First-principles data

| Crystal | Case | Theory | Remark | Result |
|---|---|---|---|---|
| (2×1)-reconstructed Si(100) surface with each dimer atom capped by a single H | band of the Si-Si stretch of Si bonded to three C and Si (mixed with the motion of the slab's own bonds; one mode per cell) at the reacting site after the step Si-H* + SiMe3(NMe2) → Si-SiMe3* + HNMe2, supercell cross-section 1.2 nm² | r2SCAN+rVV10 | the product may have lower forms | ⟨d⟩ of the stretching bonds 2.374 angstrom; axial component of the bond's Cartesian interatomic force constant 7.8 eV/Å² |
| amorphous Al2O3 with 7.2 OH per nm² | band of the symmetric Al-O stretch of OH bonded to two Al (mixed with the skeletal bend at Al bonded to five O; one mode per cell), 1.1 nm² cell | GGA-PBEsol | one small patch, and a learned potential made the glass | ⟨d⟩ of the stretching bonds 1.839 angstrom |
| bare (0001)-oriented Ru | band of the symmetric C-H stretch of CH3 bonded to Si (one mode per cell) at the reacting site before the step Cl* + SiMe3* → SiMe3Cl (earlier: SiMe3Cl dissociates at its bond to Cl), supercell cross-section 1.0 nm² | GGA-PBEsol | - | ⟨d⟩ of the stretching bonds 1.104 angstrom |
| amorphous SiO<sub>2</sub> bearing 2.1 O-bound trimethylsilyl (TMS) groups and 2.1 OH per square nanometer | band of the symmetric C-H stretch of CH3 bonded to Si (9 modes per cell), supercell cross-section 1.5 nm² | GGA-PBEsol | one small patch, and a learned potential made the glass | ⟨d⟩ of the stretching bonds 1.104 angstrom |